First-principles data

Within r2SCAN-D4/SMD//B3LYP-D4, the conversion of HF + Ti(OH)$_3$(OTiF$_2$(OH)) to TiF$_3$(OH) + Ti(OH)$_4$ in water (undissociated molecules at 1 mol/L in pure water, no explicit solvent) (remark: checked against only a few measurements; the continuum hydrates HF too weakly) is found to have a Gibbs energy of reaction at 25 °C of -23.1 kJ/mol.
Within r2SCAN+rVV10, an N atom (bonded to 2 C and Sn; N-C 1.45 Å, N-Sn 2.07 Å) of intact adsorbed Sn(NMe2)4 on bare cubic TaN(100), distorted (coverage 0.65 per nm²) (remark: the thin slab distorts; the surface is metastable, as it has a lower form; at best metastable, as a reacted form is lower) is found to have a height above the adsorbate-free surface's top heavy atom of 4.4 Å.
Within r²SCAN, an O atom (bonded to 1 Ga and 3 Zn at 1.84 to 2.08 Å) in a-GaZnO (Ga:Zn = 1:2) (defect-free, quenched sample 3) (remark: such values missed their lab check; a learned potential made the glass) is found to have a quadrupole coupling C_Q of ¹⁷O of -3.36 MHz and a field-gradient asymmetry η of 0.53.
A substitutional Cl impurity at the O site adjacent to an O interstitial (Cl$_{O}$–O$_{i}$) in monoclinic zirconia (charge -2, spin 1/2, on the O site with 3 Zr at a mean 2.09 Å, about C1 symmetry, nucleus: Zr with 6 O at 2.11 to 2.28 Å and 1 Cl at 2.48 Å, with the most spin) was studied in r2SCAN on HSE06 geometries (remark: not checked against measurements), where its quadrupole coupling eQVzz/h of ⁹¹Zr equals -25.2 MHz.